First-principles data

Rh-Ga compound Rh<sub>7</sub>Ga (Fm-3m, No. 225), neutral boron at an interstitial site, supercell of 32 atoms / DFT-HSE06 (remark: doubtful: the average over energy may be far from the value at the Fermi level itself, and can even change the other way) / N(E) within ~0.4 eV of E<sub>F</sub>: 0.664 states/eV per atom
Cd<sub>2</sub>HgZnS<sub>4</sub> (cadmium mercury zinc sulfide) (P-4m2, No. 115), neutral zinc-on-mercury antisite defect, supercell of 32 atoms / DFT-r2SCAN / average outward relaxation of the first-neighbor shell around the defect: -0.191 angstrom / displacement d<sub>max</sub> of the most displaced host atom: 0.192 angstrom
Sr<sub>5</sub>AgO<sub>6</sub> (strontium silver oxide) (C2/m, No. 12), (010) surface, 15.8 Å slab / r²SCAN+D4 / N(E) within ~0.2 eV of E<sub>F</sub>: 0.260 states/eV per atom
InPd<sub>4</sub>Sb<sub>3</sub> (indium palladium antimonide), (010)-oriented film, approximately 11 Å thick, indexed in the ordered unit cell, with As on the outermost Sb sites / DFT-PBEsol / N(E) within ~0.2 eV of E<sub>F</sub>: 0.549 states/eV per atom
CaMg5Ga2 (Immm) / WC / N(E) within ~0.4 eV of E<sub>F</sub>: 0.388 states/eV per atom
Ir-Zn-Al compound Ir<sub>2</sub>ZnAl (Fm-3m, No. 225) / DFT (LDA) (remark: doubtful: it includes the strain energy of another functional's geometry) / heat of formation: -0.60 eV/atom
HfVAu4 (P4/mmm) / DFT-r2SCAN / lowest zone-centre optic mode frequency (negative when imaginary): 63.26 cm⁻¹
Al4CN2S (I-42m) / DFT-HSE06 / calculated bandgap: 1.83 eV
Mo-Pt compound MoPt<sub>3</sub> (P4/mmm, No. 123) / OFR2 / N(E) within ~0.4 eV of E<sub>F</sub>: 0.820 states/eV per atom
Sc<sub>2</sub>N (scandium nitride) (R-3m, No. 166), neutral nitrogen vacancy defect (site 1 of 2), supercell of 24 atoms / DFT-HSE06 / N(E) within ~0.4 eV of E<sub>F</sub>: 0.655 states/eV per atom
RbLi2BiCl6 (R-3), (11-20) surface plane, 9.9 Å film / SevenNet-l3i5 (machine-learned potential) / surface energy per unit area: 0.14 J m-2
Cu-Sn compound CuSn<sub>2</sub> (Fm-3m, No. 225), (111) surface, 18.5 Å slab / DFT-PBEsol / surface energy per unit area: 0.58 J m-2